Calculated properties

Sr2CaIrS6 [P21/c]; MACE-MPA-0 (machine-learned potential); atomic volume: 23.2 Å^3/atom
orthorhombic TaMoN₂ [No. 25], Pmm2 ordered phase, 33% dissimilar pairs; LAK; DOS within ~0.4 eV of EF: 0.399 states/eV per atom
CuAlSeS [P-4]; r2SCAN meta-GGA; orientationally averaged effective hole mass (harmonic average): 0.732 m_e
tetragonal Co₂FeAl₄ [No. 107]; DFT (PBEsol); bulk modulus: 126 GPa
tetragonal HfIrFeB₂ [No. 119]; HISS; calculated E_gap: 0.00 eV
rhombohedral Cd₇HgS₇Se [No. 160], uniaxially strained by +1% along [0001]; DFT (PBEsol); strain energy: 0.449 meV per atom; uniaxial normal stress (compression negative): 0.677 GPa
Y2Sc2InN5 [Imm2]; r2SCAN meta-GGA; median of the energy distribution of optical transitions: 5.358 eV
tetragonal Cs₂MoBr₅I [No. 107]; SevenNet-l3i5 (machine-learned potential); min. optical phonon freq. at Γ (imag. as negative): 25.99 cm⁻¹
orthorhombic EuI₂ [No. 62]; DD-r2SCANH; calculated E_gap: 3.17 eV
rhombohedral La₂ScTe [No. 166]; HSE06 hybrid DFT; min. optical phonon freq. at Γ (imag. as negative): 79.41 cm⁻¹
tetragonal Na₂InH₅ [No. 123]; PET-OMAD-S (machine-learned potential); min. optical phonon freq. at Γ (imag. as negative): -406.1 cm⁻¹
monoclinic SrCaNi₄F₁₂ [No. 12]; B1WC; maximum spin magnetic moment on a single atom: 1.754 μ_B
tetragonal Sc₄CSb₂ [No. 139]; WC; DOS within ~0.2 eV of EF: 0.881 states/eV per atom
monoclinic C₁₃H₁₀N₄O₅ [No. 5], P = 1 GPa; HISS (remark: doubtful); orientationally averaged effective hole mass (harmonic average): 2.757 m_e
tetragonal La₄SnPbGe₄ [No. 83]; SCAN; DOS within ~0.2 eV of EF: 0.451 states/eV per atom
triclinic C₁₆H₄Cl₄N₄ [No. 2], (001) in-plane biaxial strain of +0.5%; r2SCAN+D3(BJ); strain energy: 0.037 meV per atom; mean biaxial stress (tension positive): 0.107 GPa